Computed values

crystal & symmetry & method & C$_{44}$ [GPa] & C$_{55}$ [GPa] & C$_{66}$ [GPa] & C$_{15}$ [GPa] & C$_{25}$ [GPa] & C$_{35}$ [GPa] \\
\hline
SbF5 & C2/c & r2SCAN+rVV10 & 3.7 & 25.0 & 9.4 & 4.3 & -1.7 & 22.3 \\